Calculated properties

A niobium-on-molybdenum substitution (NbMo) (next to 3 S and 3 Se) in Mo₂SSe₃ (P-3m1) (on 1 of 12 sublattice sites) was studied in r2SCAN+D3(BJ) (remark: doubtful), where its net spin moment of the cell equals 0.124 μB and its largest spin moment on one atom equals 0.036 μB. Within DFT-PBE, a bromine-on-sulfur substitution (BrS) in greenockite (CdS) (Br doping level: 25%) (remark: doubtful) is found to have a net spin moment of the cell of 0.201 μB and a largest spin moment on one atom of 0.054 μB. An antimony-on-tellurium substitution (SbTe) (site 3 of 3) in La₄S₃Te₃ (Cm) (on 1 of 9 sublattice sites) was studied in PBE+D3(BJ), where its net spin moment of the cell equals 1 μB and its largest spin moment on one atom equals 0.246 μB. Within DFT-PBE, a fluorine-on-oxygen substitution (FO) in tetragonal BaO₂ (I4/mmm) (F doping level: 25%) is found to have a net spin moment of the cell of 0.998 μB and a largest spin moment on one atom of 0.652 μB. Within DFT (r2SCAN), a chlorine-on-oxygen substitution (Cl_O) in tetragonal scheelite BiVO₄ (I4₁/a) (Cl doping level: 6.25%) is found to have a net spin moment of the cell of 1 μB. Within DFT-PBEsol, the neutral potassium vacancy (VK) in KFeSe₂ (C2/c) (simulation box of 32 atoms) (remark: doubtful) is found to have a net spin moment of the cell of 0.097 μB and a largest spin moment on one atom of 2.554 μB. A neutral Ga vacancy in GaScN2 (P-4m2) (32-atom cell) was studied in DFT (r2SCAN), where its net spin moment of the cell equals 3 μB and its largest spin moment on one atom equals 0.468 μB. Within DFT (LDA), an indium-on-titanium substitution (InTi) in rutile TiO₂ (P4₂/mnm) (In doping level: 25%) (remark: doubtful: the moment doesn't fit the electron count, so bands are partly filled on this k-mesh) is found to have a net spin moment of the cell of 0.580 μB and a largest spin moment on one atom of 0.097 μB.